Computed values

ErTaO4/4H-SiC interface
functional: dielectric-dependent PBE0
remark: a learned potential made the glass; 4f levels left out
calculated E_g (insulator): 5.70 eV

Ta0.6Si0.4O2.3/4H-SiC interface
functional: dielectric-dependent PBE0
remark: a learned potential made the glass
calculated E_g (insulator): 6.38 eV

Zr0.6Si0.4O1.71N0.19/GaN interface
functional: dielectric-dependent PBE0
remark: a learned potential made the glass
calculated E_g (insulator): 6.05 eV

Nb0.7Zr0.3O2.35/4H-SiC interface
functional: dielectric-dependent PBE0
remark: a learned potential made the glass
calculated E_g (insulator): 5.32 eV